## CsBr, (10-10) film, about 13 Å thick, with Rb for the outermost Cs
DFT-LDA results
ionization potential: 5.14 eV